Formula	Symmetry	System	Functional	Remark	Shortest K–O bond length, q = -1 [Å]
polar orthorhombic hafnium oxide	Pca2$_{1}$	point defect K$_\text{i}$	r²SCAN	this charge state isn't settled	2.27